At the PBEsol level, a Ga_B center in Mg2Rh5AlB2 [P4/mbm, No. 127] (substitution level 1/8) shows a ΔE_sub of 1.51 eV.
At the r2SCAN+rVV10 level, a Cl_S center (site 1 of 2) in AsS [P2_12_12_1, No. 19] (substitution level 1/16) (remark: doubtful: it includes the strain energy of another functional's geometry) shows a ΔE_sub of -0.05 eV.